Calculated properties

cubic Y2O3 (Ia-3), Ge on Y's site next to Ge on Y's site / r²SCAN (remark: some electrons of Ge_Y–Ge_Y(-4) may be the host's own; the host may rearrange around Ge_Y–Ge_Y(-4)) / metastable transition level (3-/4-) above Ev 4.41 eV
Cu2MnAl Heusler alloy (Fm-3m), (110) surface, ending in Cu2MnAl over Cu2MnAl / r²SCAN / μ_loc (topmost Mn atoms) 4.10 Bohr magnetons